Computed values

Q: What does HSE06@PBE give for the (100) surface of HfO2 in P42/nmc (12.4 Å film)?
A: The ionization potential (IP) is 6.61 eV.

Q: What does LDA give for a (001) film of Cu2S (about 8 Å thick, with Au for the outermost Cu)?
A: The ionization potential (IP) is 5.04 eV.

Task: estimate the GGA-PBE result for the (010) facet of orthorhombic Cd$_{2}$HgSeTe$_{2}$ in No. 44 (thickness t = 6.9 Å).
Answer: ionization potential (IP) 5.21 eV

Q: What does r2SCAN+D3(BJ) give for a nanosheet of CdI2-type H$_{2}$ZnO$_{2}$ (1-layer-thick film)?
A: The ionization potential (IP) is 4.04 eV.

Task: estimate the HSE06+D3(BJ) result for a sheet of InTe in P-6m2 (2 layers) (remark: doubtful).
Answer: ionization potential (IP) 5.37 eV

Task: estimate the GGA-PBEsol result for the (100) facet of tetragonal ordered InP$_{0.2}$As$_{0.8}$ in No. 82 (thickness t = 14.3 Å).
Answer: ionization potential (IP) 4.46 eV

Q: What does HSE give for a nanosheet of tetragonal PbZnO$_{2}$ in No. 99 (thickness of 4 layers) (remark: doubtful)?
A: The ionization potential (IP) is 4.95 eV.

Task: estimate the r²SCAN result for the (10$\bar{1}$0) facet of 2H-SiC in No. 186 (H-capped slab of thickness 13.4 Å).
Answer: ionization potential (IP) 5.13 eV

Q: What does HSE06@PBE give for the (010) surface of BeCd2SSe2 in Imm2 (6.1 Å film)?
A: The ionization potential (IP) is 5.74 eV.

Q: What does r²SCAN give for the (010) facet of monoclinic ordered Al$_{0.5}$Ga$_{0.5}$As in No. 8 (thickness t = 6.0 Å)?
A: The ionization potential (IP) is 5.62 eV.

When BaS (cubic, Fm-3m) is measured, the ionisation energy is 4.9 eV (298 K, photoelectric threshold).
Q: What does GGA-PBEsol give for the (110) surface of rock-salt BaS in Fm-3m (11.4 Å film)?
A: The ionization potential (IP) is 3.73 eV.

Q: What does GGA-PBE give for the (110) facet of tetragonal MgHf$_{2}$N$_{3}$I in No. 123 (thickness t = 6.7 Å)?
A: The ionization potential (IP) is 4.85 eV.

Task: estimate the SCAN result for the (001) facet of monoclinic Ga$_{2}$Ge$_{2}$O$_{7}$ in No. 15 (thickness t = 13.9 Å).
Answer: ionization potential (IP) 7.76 eV

Task: estimate the PW91 result for the (11$\bar{2}$0) facet of rhombohedral ordered Ba$_{0.5}$Ca$_{0.5}$F$_{2}$ in No. 166 (thickness t = 4.1 Å).
Answer: ionization potential (IP) 6.91 eV

Q: What does GGA-PBE give for the (010) facet of iridarsenite (IrAs$_{2}$) in No. 14 (thickness t = 12.2 Å)?
A: The ionization potential (IP) is 4.90 eV.

In experiments on CuInS2 (I-42d), the ionisation energy is 5.05 eV.
Task: estimate the GGA-PBE result for the (110) facet of chalcopyrite CuInS$_{2}$ (thickness t = 7.9 Å).
Answer: ionization potential (IP) 5.09 eV

Q: What does HSE give for a (100) film of GeTe (about 12 Å thick) (remark: doubtful: this k-mesh is coarse for a metal)?
A: The ionization potential (IP) is 4.32 eV.

Q: What does HSE give for the (001) facet of monoclinic TiGe$_{2}$O$_{6}$ in No. 5 (thickness t = 11.7 Å)?
A: The ionization potential (IP) is 9.52 eV.

Task: estimate the HSE result for the (11$\bar{2}$0) facet of hexagonal WO$_{3}$ in No. 191 (thickness t = 12.4 Å).
Answer: ionization potential (IP) 8.05 eV

Q: What does HSEsol give for the (010) surface of GeSc2SeTe3 in Imm2 (5.7 Å film)?
A: The ionization potential (IP) is 4.85 eV.

Task: estimate the GGA-PBEsol result for the (100) surface of Bi2Se3 in Pnma (17.5 Å film).
Answer: ionization potential (IP) 5.29 eV

Q: What does HSE give for the (010) facet of orthorhombic SnSi$_{5}$ in No. 44 (H-capped slab of thickness 11.9 Å)?
A: The ionization potential (IP) is 4.63 eV.

Q: What does LDA+U give for a sheet of AuH4CoO4 in P-1 (2 layers)?
A: The ionization potential (IP) is 3.89 eV.

Q: What does GGA-PBE give for the rhombohedral BaSnF6(11-20) surface in R-3 (11.4 Å thick film)?
A: The ionization potential (IP) is 9.19 eV.